DFT results

[PET-OMat-S (machine-learned potential)] Mo1 O5 W1 in Amm2, (010) facet, 7.5 Å film: surface energy = 0.72 J/m²
[GGA-PBEsol] ordered InP0.5Sb0.5 in R3m, substitutional lead impurity at the indium site (Pb_{In}) (next to 1 P and 3 Sb), 1 in 14: substitution energy = 1.08 eV
[GGA-PBEsol] rock salt SrS: shear modulus (Hill average) = 34.62 GPa, Young's modulus (Hill average) = 85.37 GPa, elastic constant C11 = 123.1 GPa, elastic constant C12 = 18.37 GPa, elastic constant C44 = 26.09 GPa, Poisson's ratio (Hill average) = 0.233
[GGA-PBEsol] As1 Pd1 Se1, (110) film, about 9 Å thick: density of states within about 0.2 eV of the Fermi level = 0.437 states/eV per atom
[GGA-PBEsol] Al3 Co1 Ni2 in Cmmm: volume = 11.6 Å³ per atom
[MACE-MPA-0 (machine-learned potential)] ordered Al0.5In0.5BO3 in R-3: volume = 9.4 Å³ per atom
[GGA-PBEsol] rock salt KCl in Fm-3m: formation energy = -2.00 eV per atom; vs experiment: formation enthalpy -436.75 kJ/mol (298.15 K)
[GGA-PBEsol] ordered Hf0.5Zr0.5O2 in I-4m2, (100) facet, 4.0 Å film: surface energy = 0.89 J/m²